First-principles data

| crystal | case | functional | remark | result |
|---|---|---|---|---|
| amorphous In-Ga-Zn oxide (In:Ga:Zn = 1:3:2) | Ga atom (bonded to 4 O; 3.66 Å from the defect) at an O vacancy holding two H (charge +2; as one H on metal and a hydroxyl; the missing O was bonded to 2 Ga and 1 Zn; nearest metals Ga at 1.9 Å, Ga at 2.0 Å, Zn at 2.9 Å, Ga at 3.3 Å and Ga at 3.3 Å) | r2SCAN meta-GGA | such values missed their lab check; a learned potential made the glass | quadrupole interaction constant C_Q of the ⁷¹Ga nucleus -14.0 MHz; quadrupole asymmetry parameter η 0.66 |
| amorphous Ga2O3 | Ga atom (bonded to 5 O at 1.86 to 2.06 Å), defect-free, quenched sample 2 | r2SCAN meta-GGA | such values missed their lab check; a learned potential made the glass | quadrupole interaction constant C_Q of the ⁷¹Ga nucleus 7.0 MHz; quadrupole asymmetry parameter η 0.31 |
| non-crystalline InGaZnO4 | Ga atom (bonded to 4 O; 3.96 Å from the defect) at an O vacancy holding one H (charge +1; as H on metal; the missing O was bonded to 2 Ga and 1 Zn; nearest metals Zn at 2.2 Å, Ga at 2.2 Å, Ga at 2.4 Å, Zn at 2.8 Å and Ga at 3.2 Å) | r2SCAN meta-GGA | such values missed their lab check; a learned potential made the glass | quadrupole interaction constant C_Q of the ⁷¹Ga nucleus -11.5 MHz; quadrupole asymmetry parameter η 0.33 |
| amorphous Ga-Zn oxide (Ga:Zn = 1:2) | Ga atom (bonded to 4 O; 3.46 Å from the defect) at an O vacancy (charge 0; the missing O was bonded to 1 Ga and 2 Zn; nearest metals Zn at 1.4 Å, Ga at 1.5 Å, Zn at 2.2 Å, Ga at 3.2 Å and Ga at 3.5 Å) | HSE06 on r2SCAN geometries | such values missed their lab check; a learned potential made the glass | quadrupole interaction constant C_Q of the ⁷¹Ga nucleus -10.4 MHz |
| amorphous Ga-Zn oxide (Ga:Zn = 2:1) | Ga atom (bonded to 4 O and 1 H; to 4 O without the defect; 1.94 Å from the defect) at an O vacancy holding two H (charge 0; as two H on metals; the missing O was bonded to 3 Ga; nearest metals Ga at 1.9 Å, Ga at 2.0 Å, Ga at 2.4 Å, Ga at 3.3 Å and Ga at 3.4 Å) | r2SCAN meta-GGA | such values missed their lab check; a learned potential made the glass | quadrupole interaction constant C_Q of the ⁷¹Ga nucleus 25.6 MHz; quadrupole asymmetry parameter η 0.72 |
| amorphous In-Ga-Zn-O (In:Ga:Zn = 1:2:1) | Ga atom (bonded to 4 O; 2.28 Å from the defect) at interstitial H (charge -1; as a hydroxyl; nearest metals Ga at 2.3 Å, In at 2.5 Å, Ga at 2.6 Å, In at 2.8 Å and Ga at 2.9 Å) | r2SCAN meta-GGA | such values missed their lab check; a learned potential made the glass; it may ionize in a larger cell; metals trap two of the electrons, and in HSE06 such forms are almost never as stable as charge +1; includes a lasting rearrangement of the glass | quadrupole interaction constant C_Q of the ⁷¹Ga nucleus -22.1 MHz; quadrupole asymmetry parameter η 0.41 |
| amorphous In-Ga-Zn oxide (In:Ga:Zn = 1:1:2) | Ga atom (bonded to 4 O at 1.82 to 1.86 Å), defect-free, quenched sample 2 | r2SCAN with semicore states | such values missed their lab check; a learned potential made the glass | quadrupole interaction constant C_Q of the ⁷¹Ga nucleus 19.2 MHz |
| non-crystalline In-Ga oxide of metal composition In:Ga = 1:1 | Ga atom (bonded to 6 O; 3.43 Å from the defect) at interstitial H (charge -1; as H on metal; nearest metals In at 1.8 Å, Ga at 2.1 Å, In at 2.3 Å, Ga at 3.3 Å and In at 3.4 Å) | r2SCAN meta-GGA | such values missed their lab check; a learned potential made the glass; usually not the lowest form at this charge | quadrupole interaction constant C_Q of the ⁷¹Ga nucleus 18.2 MHz; quadrupole asymmetry parameter η 0.24 |
| amorphous Ga-Zn oxide (Ga:Zn = 1:1) | Ga atom (bonded to 4 O; 3.46 Å from the defect) at interstitial H (charge -1; as a hydroxyl; nearest metals Zn at 2.3 Å, Ga at 2.3 Å, Ga at 2.5 Å, Ga at 3.2 Å and Zn at 3.3 Å) | LAK on r2SCAN geometries | such values missed their lab check; a learned potential made the glass; it may ionize in a larger cell; metals trap two of the electrons, and in HSE06 such forms are almost never as stable as charge +1; includes a lasting rearrangement of the glass | quadrupole interaction constant C_Q of the ⁷¹Ga nucleus -21.0 MHz |
| amorphous In-Ga-Zn-O (In:Ga:Zn = 1:3:6) | Ga atom (neighbours O at 1.78, 1.80 and 1.85 Å; H at 1.78 Å; nearest metal Zn at 3.04 Å; 1.78 Å from the defect) at an O vacancy holding one H (charge -1; as H on metal; the missing O was bonded to 1 Ga and 3 Zn; nearest metals Ga at 1.8 Å, Zn at 1.9 Å, Zn at 2.2 Å, Zn at 2.6 Å and Zn at 3.3 Å) | r2SCAN meta-GGA | such values missed their lab check; a learned potential made the glass; metals trap two of the electrons, and in HSE06 such forms are almost never as stable as charge +1 | quadrupole interaction constant C_Q of the ⁷¹Ga nucleus 27.5 MHz; quadrupole asymmetry parameter η 0.84 |